Within r²SCAN, the (001) Cu₂NiF₅ surface (Cmcm) (top layer Cu, then F) is found to have a moment within spheres of topmost atoms (Cu) of 0.44 μB and a moment within spheres of topmost atoms (Ni) of 1.69 μB.